Computed values

Within r²SCAN, Mn3Zn2Ga(10-12) surface (#164) is found to have a surface energy per unit area of 1.34 J/m^2.

ClF5(111) surface (#62) was studied in r²SCAN, where its surface energy per unit area equals 0.02 J/m^2.

Y2Rh3AuCd2(112) surface (#115) was studied in r²SCAN+rVV10, where its surface energy per unit area equals 1.44 J/m^2.

Within r²SCAN+U, MnSeO3(110) surface (#62) is found to have a surface energy per unit area of 0.45 J/m^2.

TiMn2C(110) surface (#139) was studied in r²SCAN, where its surface energy per unit area equals 1.70 J/m^2.

SbTeBr(102) surface (#62) was studied in r²SCAN+rVV10, where its surface energy per unit area equals 0.25 J/m^2.

Within r²SCAN, La2Pd17(0001) surface (#166) is found to have a surface energy per unit area of 1.49 J/m^2.

MgMo3Co4Ge4(100) surface (#215) (non-spin-polarized) was studied in r²SCAN+rVV10, where its surface energy per unit area equals 2.74 J/m^2.